tetragonal BaTiO₃ (P4mm), +1% uniaxial strain along [001] / GGA-PBE / strain energy: 0.132 meV/atom / uniaxial stress (+ tensile, − compressive): 0.542 GPa
RuO₄ (C2/c), +0.8% uniaxial strain along [001] / r2SCAN+D3(BJ) / strain energy: -0.017 meV/atom / uniaxial stress (+ tensile, − compressive): 0.201 GPa
InGaAsSb (P3m1), +1.5% shear strain between [0001] and [1-100] / CHGNet 0.3.0 (machine-learned potential) / strain energy: 0.007 meV/atom / τ: 0.021 GPa
SnSi₇ (Pm), +1% biaxial strain in the (001) plane / GFN1-xTB (tight binding) / strain energy: 2.209 meV/atom / mean in-plane normal stress in the tension-positive convention: 1.544 GPa
LaF₃ (Pnma), +0.5% uniaxial strain along [100] / GGA-PBE / strain energy: 0.101 meV/atom / uniaxial stress (+ tensile, − compressive): 0.458 GPa
InAl₂P₃ (P3m1), +2.4% shear strain between [0001] and [1-100] / GFN1-xTB (tight binding) / strain energy: 1.127 meV/atom / τ: 0.646 GPa
WMoTe₄, free-standing 2D crystal, +6% uniaxial strain along a shortest lattice vector / PET-OMat-S (machine-learned potential) / strain energy: 26.79 meV/atom / uniaxial membrane stress (negative in compression): 3.673 N/m
MnFe₂Ni₉ (P3̄m1), -3% biaxial strain in the (0001) plane / SevenNet-l3i5 (machine-learned potential) / strain energy: 26.91 meV/atom / mean in-plane normal stress in the tension-positive convention: -14.01 GPa